Computed values

Within PBEsol + Boltzmann transport with a constant mean free path, B4C4Nb7 in Immm, no. 71 (r2SCAN-optimized geometry with lattice parameters a < b < c) (remark: the same calculation in r2SCAN missed its lab check; so anisotropic that a polycrystal's value can lie far from the mean) is found to have a 295 K ordinary Hall coeff. (low field, B along a, − for electrons, + for holes) of -6.92 ×10⁻¹⁰ m³/C, an ordinary RH (B ∥ b, B → 0, 295 K) of -7.76 ×10⁻¹⁰ m³/C, an initial slope dρ_H/dB of the ordinary Hall resistivity at 295 K for B ∥ c (negative if electron-like) of -2.69 ×10⁻¹⁰ m³/C and an ordinary Hall coefficient R0 in the weak-field limit at 295 K, averaged over directions (negative for electron-like carriers) of -5.79 ×10⁻¹⁰ m³/C.